Computed values

NiPd2Sn4 [P1] by DFT (r2SCAN) -> near-Fermi-level density of states (DOS, window half-width ≈ 0.4 eV) 0.391 states/eV per atom, mixing enthalpy with respect to C2/m Ni3Sn4 and C2/m Pd3Sn4 11.38 meV atom⁻¹
BaCa3Pd [Pm-3m] by r2SCAN+rVV10 -> near-Fermi-level density of states (DOS, window half-width ≈ 0.4 eV) 0.842 states/eV per atom
TaSiGe [Fmm2] by RPA@r2SCAN -> mixing enthalpy with respect to I4/mmm TaGe2 and I4/mmm TaSi2 16.07 meV atom⁻¹
Ag2GeS2Se [Cmc21] by DFT (PBEsol) -> formation enthalpy -0.2 eV atom⁻¹